First-principles data

At the PBEsol level, La substituting for Y in Ba2CaYTe4 [P2/m] (1 in 4) shows a near-Fermi-level density of states (DOS, window half-width ≈ 0.4 eV) of 0.312 states/eV per atom. According to BEEF-vdW, HfTa5Ir10 [P2/m, no. 10] has a near-Fermi-level density of states (DOS, window half-width ≈ 0.4 eV) of 0.612 states/eV per atom. At the HSE06 level, the Mn_Ru defect (8-fold site) in Y3Ru3Zn8 [C2/m, no. 12] (1 of 6 replaced) shows a near-Fermi-level density of states (DOS, window half-width ≈ 0.4 eV) of 0.467 states/eV per atom, an electron spin polarization in an energy window around E_F of 2.57 %, a M_tot per cell of 1.214 Bohr magnetons and a highest spin moment of any atom of 4.101 Bohr magnetons. According to PBEsol, the Y_Sr defect in Sr3FeN3 [P6_3/m, no. 176] (1 of 12 replaced) has a near-Fermi-level density of states (DOS, window half-width ≈ 0.4 eV) of 0.441 states/eV per atom, an electron spin polarization in an energy window around E_F of 4.10 %, a M_tot per cell of 0.534 Bohr magnetons and a highest spin moment of any atom of 1.791 Bohr magnetons. At the mBEEF level, Pt4Ni3Al2 [C2/m, no. 12] shows a near-Fermi-level density of states (DOS, window half-width ≈ 0.4 eV) of 0.965 states/eV per atom. At the BEEF-vdW level, the B_N defect in RuN2 [Pnnm, no. 58] (1 of 16 replaced) shows a near-Fermi-level density of states (DOS, window half-width ≈ 0.4 eV) of 0.459 states/eV per atom. At the OFR2 level, CaCr2B6 [Immm, no. 71] shows a near-Fermi-level density of states (DOS, window half-width ≈ 0.4 eV) of 0.439 states/eV per atom. According to PBEsol, a neutral Sc vacancy (site 3 of 3) in Sc3PTe [P-1] (30-atom cell) has a near-Fermi-level density of states (DOS, window half-width ≈ 0.4 eV) of 0.829 states/eV per atom. According to HSE06, Ca3Pd2Ag [P4/mmm, no. 123] has a near-Fermi-level density of states (DOS, window half-width ≈ 0.4 eV) of 0.328 states/eV per atom. According to HSE06, the Mg_Ir defect in A15 Cr3Ir (12.5% Mg substitution) has a near-Fermi-level density of states (DOS, window half-width ≈ 0.4 eV) of 0.707 states/eV per atom. According to HISS, Ru substituting for Pd in L12 PdCu3 [Pm-3m] (1 in 8) has a near-Fermi-level density of states (DOS, window half-width ≈ 0.4 eV) of 0.254 states/eV per atom. According to AM05, L12 TiPt3 [Pm-3m] has a near-Fermi-level density of states (DOS, window half-width ≈ 0.4 eV) of 0.748 states/eV per atom. According to HSE06, Y2Pd4ZnSi3 [P-4m2] has a near-Fermi-level density of states (DOS, window half-width ≈ 0.4 eV) of 0.427 states/eV per atom. At the LDA level, a vanadium dopant on a niobium site in Ta2NbMoSe8 [P-6m2, no. 187] (1 of 4 replaced) shows a near-Fermi-level density of states (DOS, window half-width ≈ 0.4 eV) of 0.557 states/eV per atom, an electron spin polarization in an energy window around E_F of 0.00 %, a M_tot per cell of 0.198 Bohr magnetons and a highest spin moment of any atom of 0.103 Bohr magnetons. At the PBEsol level, Heusler MnCo2Si shows a near-Fermi-level density of states (DOS, window half-width ≈ 0.4 eV) of 0.380 states/eV per atom, an electron spin polarization in an energy window around E_F of 62.38 % and a highest spin moment of any atom of 2.912 Bohr magnetons. In experiments on MnCo2Si (Fm-3m), the ordered moment is 3.6 μB (L21, for Mn). According to r²SCAN, a neutral H interstitial in Ir4Ga3Al [P4/mmm] (32-atom cell) has a near-Fermi-level density of states (DOS, window half-width ≈ 0.4 eV) of 0.275 states/eV per atom.